Q: What does hybrid DFT (HSE06) give for orthorhombic CaAl<sub>2</sub>Se<sub>3</sub>S in Ccc2 (remark: doubtful: it includes the strain energy of another functional's geometry)?
A: The energy of mixing from CaAl2Se4 and CaAl2S4 in the Cccm structure is 7.263 meV/atom.